DFT results

crystal, space group, theory, result, experiment
ferrous oxide, C2/m, HSE06 hybrid DFT, computed least direct gap 2.29 eV; density 5.85 g/cm³; energy above competing phases -11 meV/atom, "FeO (wüstite, Fm-3m): density = 5.7 g/cm³"
Ta3Cs2Br9, C2/m, HSE06 hybrid DFT, computed least direct gap 1.91 eV; computed band gap with spin-orbit coupling 1.78 eV, -